Relaxed structures from a DFT study of CH2CHCC adsorbed on Si/Ti-terminated C54-TiSi2(131) (axes a < b < c)

They can include metastable forms and reference structures, such as a clean host or a free molecule. Learned potentials proposed many of the starting structures, and made any amorphous part.

A slab (C4H3Si48Ti24), relaxed in rev-vdW-DF2 with the first 36 atoms held:
79
Lattice="11.2998 0 0 -0.3276 9.7828 0 0 0 22.5" pbc="T T F"
Ti 2.534 0.134 6.02
Si -0.004 1.211 6
Si 8.731 2.317 6.04
Ti 6.192 3.394 6.02
Si 3.653 4.472 6
Si 1.088 5.578 6.04
Ti 9.849 6.655 6.02
Si 7.311 7.733 6
Si 4.746 8.839 6.04
Si 6.667 0.95 6.576
Si 4.103 2.057 6.615
Ti 1.564 3.134 6.596
Si 10.325 4.211 6.576
Si 7.76 5.317 6.615
Ti 5.221 6.395 6.596
Si 2.682 7.472 6.576
Si 0.117 8.578 6.615
Ti 8.879 9.656 6.596
Si 4.083 0.167 8.302
Si 1.518 1.274 8.342
Ti 10.279 2.351 8.322
Si 7.74 3.428 8.302
Si 5.175 4.535 8.342
Ti 2.636 5.612 8.322
Si 0.098 6.689 8.302
Si 8.832 7.796 8.342
Ti 6.294 8.873 8.322
Si 8.189 1.013 8.918
Ti 5.651 2.09 8.898
Si 3.112 3.168 8.878
Si 0.547 4.274 8.918
Ti 9.308 5.351 8.898
Si 6.769 6.428 8.878
Si 4.204 7.535 8.918
Ti 1.666 8.612 8.898
Si 10.427 9.69 8.878
Si 5.633 0.221 10.615
Ti 3.044 1.308 10.636
Si 0.499 2.398 10.587
Si 4.168 5.641 10.623
Si 7.843 8.895 10.611
Si 9.256 3.532 10.702
Ti 6.709 4.59 10.667
Si 1.605 6.782 10.698
Ti 10.362 7.844 10.67
Ti 9.733 1.04 11.214
Si 7.252 2.147 11.176
Si 10.878 5.408 11.197
Ti 5.741 7.56 11.206
Si 3.252 8.666 11.19
Si 0.941 0.007 11.259
Si 4.611 3.235 11.288
Ti 2.098 4.291 11.283
Si 8.279 6.503 11.281
Si 4.744 1.19 12.812
Ti 7.135 0.252 12.864
Si 1.862 2.41 12.914
Ti 10.787 3.524 12.895
Si 5.649 5.722 12.943
Ti 3.134 6.818 12.907
Si 0.677 7.814 12.939
Si 8.311 4.542 13.016
Si 9.301 8.974 12.959
Ti 2.582 0.07 13.474
Si 11.204 1.05 13.527
Si 8.711 2.113 13.504
Ti 6.183 3.218 13.489
Si 3.612 4.423 13.511
Si 1.01 5.433 13.525
Ti 9.845 6.525 13.467
Si 7.263 7.547 13.492
Si 4.809 8.563 13.599
C 3.322 1.757 14.199
C 4.077 2.933 14.599
C 5.128 2.871 15.569
H 5.803 4.935 15.631
C 6.043 3.888 15.822
H 5.31 1.882 16.009
H 6.875 3.703 16.502

A slab (C4H3Si48Ti24), relaxed in rev-vdW-DF2 with the first 36 atoms held:
79
Lattice="11.2998 0 0 -0.3276 9.7828 0 0 0 22.5" pbc="T T F"
Ti 2.534 0.134 6.02
Si -0.004 1.211 6
Si 8.731 2.317 6.04
Ti 6.192 3.394 6.02
Si 3.653 4.472 6
Si 1.088 5.578 6.04
Ti 9.849 6.655 6.02
Si 7.311 7.733 6
Si 4.746 8.839 6.04
Si 6.667 0.95 6.576
Si 4.103 2.057 6.615
Ti 1.564 3.134 6.596
Si 10.325 4.211 6.576
Si 7.76 5.317 6.615
Ti 5.221 6.395 6.596
Si 2.682 7.472 6.576
Si 0.117 8.578 6.615
Ti 8.879 9.656 6.596
Si 4.083 0.167 8.302
Si 1.518 1.274 8.342
Ti 10.279 2.351 8.322
Si 7.74 3.428 8.302
Si 5.175 4.535 8.342
Ti 2.636 5.612 8.322
Si 0.098 6.689 8.302
Si 8.832 7.796 8.342
Ti 6.294 8.873 8.322
Si 8.189 1.013 8.918
Ti 5.651 2.09 8.898
Si 3.112 3.168 8.878
Si 0.547 4.274 8.918
Ti 9.308 5.351 8.898
Si 6.769 6.428 8.878
Si 4.204 7.535 8.918
Ti 1.666 8.612 8.898
Si 10.427 9.69 8.878
Si 0.508 2.387 10.634
Si 4.183 5.64 10.624
Si 1.664 6.731 10.611
Ti 10.373 7.832 10.64
Si 7.819 8.924 10.582
Si 5.6 0.268 10.699
Ti 3.046 1.329 10.678
Si 9.243 3.534 10.705
Ti 6.703 4.593 10.68
Si 7.223 2.157 11.19
Ti 2.09 4.283 11.214
Si 10.901 5.407 11.186
Si 8.271 6.529 11.243
Ti 5.76 7.558 11.19
Si 3.252 8.662 11.175
Ti 9.73 1.042 11.273
Si 4.612 3.256 11.283
Si 0.625 9.763 11.28
Si 0.754 7.732 12.792
Ti 7.145 0.276 12.891
Si 4.677 1.281 12.945
Ti 10.768 3.586 12.906
Ti 3.144 6.802 12.898
Si 9.192 8.929 12.88
Si 1.957 2.462 13.017
Si 8.319 4.581 12.956
Si 5.641 5.737 12.972
Si 11.148 1.202 13.498
Si 8.65 2.207 13.547
Ti 6.181 3.275 13.461
Si 3.607 4.298 13.484
Ti 9.911 6.621 13.476
Si 7.222 7.578 13.516
Si 4.784 8.641 13.464
Ti 2.247 9.703 13.519
Si 1.146 5.321 13.569
C 10.683 8.317 14.208
C -0.005 9.558 14.62
C 1.117 9.692 15.507
H 1.751 7.625 15.645
H 1.678 0.929 15.843
C 2.022 8.673 15.789
H 2.88 8.868 16.433

A slab (C4H3Si48Ti24), relaxed in rev-vdW-DF2 with the first 36 atoms held:
79
Lattice="11.2998 0 0 -0.3276 9.7828 0 0 0 22.5" pbc="T T F"
Ti 2.534 0.134 6.02
Si -0.004 1.211 6
Si 8.731 2.317 6.04
Ti 6.192 3.394 6.02
Si 3.653 4.472 6
Si 1.088 5.578 6.04
Ti 9.849 6.655 6.02
Si 7.311 7.733 6
Si 4.746 8.839 6.04
Si 6.667 0.95 6.576
Si 4.103 2.057 6.615
Ti 1.564 3.134 6.596
Si 10.325 4.211 6.576
Si 7.76 5.317 6.615
Ti 5.221 6.395 6.596
Si 2.682 7.472 6.576
Si 0.117 8.578 6.615
Ti 8.879 9.656 6.596
Si 4.083 0.167 8.302
Si 1.518 1.274 8.342
Ti 10.279 2.351 8.322
Si 7.74 3.428 8.302
Si 5.175 4.535 8.342
Ti 2.636 5.612 8.322
Si 0.098 6.689 8.302
Si 8.832 7.796 8.342
Ti 6.294 8.873 8.322
Si 8.189 1.013 8.918
Ti 5.651 2.09 8.898
Si 3.112 3.168 8.878
Si 0.547 4.274 8.918
Ti 9.308 5.351 8.898
Si 6.769 6.428 8.878
Si 4.204 7.535 8.918
Ti 1.666 8.612 8.898
Si 10.427 9.69 8.878
Si 0.512 2.397 10.627
Si 4.182 5.654 10.618
Si 1.64 6.745 10.619
Si 7.802 8.907 10.586
Si 5.58 0.272 10.695
Ti 3.049 1.328 10.674
Si 9.246 3.515 10.682
Ti 6.698 4.589 10.669
Ti 10.357 7.842 10.68
Ti 9.727 1.032 11.247
Si 7.214 2.147 11.183
Ti 2.082 4.308 11.235
Si 10.892 5.384 11.172
Si 3.242 8.655 11.165
Si 0.64 9.757 11.18
Si 4.608 3.261 11.269
Si 8.253 6.521 11.307
Ti 5.729 7.575 11.265
Si 0.718 7.769 12.822
Ti 7.111 0.28 12.889
Ti 10.797 3.55 12.911
Si 8.326 4.517 12.885
Ti 3.167 6.785 12.883
Si 9.166 8.963 12.906
Si 4.647 1.306 12.956
Si 2.042 2.494 13.009
Si 5.782 5.747 13.049
Si 0.046 1.137 13.412
Si 8.688 2.131 13.545
Ti 6.198 3.262 13.453
Si 3.659 4.324 13.482
Ti 9.884 6.494 13.462
Si 4.66 8.691 13.505
Ti 2.102 9.738 13.495
Si 1.122 5.376 13.59
Si 7.262 7.686 13.76
C 0.31 9.234 14.315
C 10.325 8.578 14.457
H 8.646 5.904 14.888
C 8.487 7.024 15.203
C 9.787 7.729 15.424
H 7.92 6.843 16.13
H 10.343 7.521 16.347
